Crystal; Case; Theory; Shortest distance from the central selenium atom to a ligand oxygen atom [Å]; Longest Se(center)–O(ligand) distance [Å]; O–Se–O interatomic angle [degrees]
gaseous Se(OH)(OMe)⁻; doublet, anion of: hydroxo(methoxo)selenium; ωB97X-D3(BJ); 1.993; 2.005; 161